BaSrZnAs2 in Cmc21
functional: r2SCAN+rVV10
electron DOS mass mde: 0.30 mₑ
effective density of states in the conduction band at 300 K: 4.1e+18 cm^-3
energy difference between the first and second conduction bands: 0.51 eV
effective mass of a hole (m*h): 0.42 mₑ
m*_DOS,h: 0.49 mₑ
effective density of states in the valence band at 300 K: 8.7e+18 cm^-3

triclinic CoCrPaO6 in P-1, #2
functional: r2SCAN+U
electron DOS mass mde: 8.2 mₑ
effective density of states in the conduction band at 300 K: 5.9e+20 cm^-3
splitting between the lowest CB and the next like-spin CB: 0.05 eV
energy separation to the opposite-spin conduction band minimum: 0.82 eV
effective mass of a hole (m*h): 3.6 mₑ
m*_DOS,h: 4.3 mₑ

Mn3Nb(PO4)4 in P1
functional: r2SCAN+U
electron DOS mass mde: 9.6 mₑ
effective density of states in the conduction band at 300 K: 7.5e+20 cm^-3
splitting between the lowest CB and the next like-spin CB: 0.56 eV
m*_DOS,h: 17 mₑ
effective density of states in the valence band at 300 K: 1.7e+21 cm^-3
spacing between the uppermost valence band and the next one of like spin: 0.44 eV

orthorhombic K2SrCdBiSb in Pmc21, #26
functional: r2SCAN+rVV10
electron DOS mass mde: 0.082 mₑ
effective density of states in the conduction band at 300 K: 5.9e+17 cm^-3
energy difference between the first and second conduction bands: 0.99 eV
effective mass of a hole (m*h): 0.52 mₑ
m*_DOS,h: 0.87 mₑ
effective density of states in the valence band at 300 K: 2e+19 cm^-3

orthorhombic C9H8N2O7 in Fdd2, #43
functional: r2SCAN+rVV10
electron DOS mass mde: 10 mₑ
effective density of states in the conduction band at 300 K: 8e+20 cm^-3
energy difference between the first and second conduction bands: 0.00 eV
effective mass of a hole (m*h): 16 mₑ
m*_DOS,h: 15 mₑ
effective density of states in the valence band at 300 K: 1.5e+21 cm^-3

LaCuSnS3 in P21/m
functional: r2SCAN
electron DOS mass mde: 1.0 mₑ
effective density of states in the conduction band at 300 K: 2.5e+19 cm^-3
energy difference between the first and second conduction bands: 0.24 eV
effective mass of a hole (m*h): 1.8 mₑ
m*_DOS,h: 4.7 mₑ
effective density of states in the valence band at 300 K: 2.6e+20 cm^-3

monoclinic BaYb6Si7O24 in P21/m, #11
functional: r2SCAN
electron DOS mass mde: 21 mₑ
effective density of states in the conduction band at 300 K: 2.3e+21 cm^-3
splitting between the lowest CB and the next like-spin CB: 0.00 eV
energy separation to the opposite-spin conduction band minimum: 0.03 eV
effective mass of a hole (m*h): 20 mₑ
m*_DOS,h: 9.6 mₑ

orthorhombic RbIn2CrF6 in Pnnm, #58
functional: r2SCAN+U
electron DOS mass mde: 0.82 mₑ
effective density of states in the conduction band at 300 K: 1.9e+19 cm^-3
splitting between the lowest CB and the next like-spin CB: 0.00 eV
energy separation to the opposite-spin conduction band minimum: 0.54 eV
effective mass of a hole (m*h): 4.9 mₑ
m*_DOS,h: 3.8 mₑ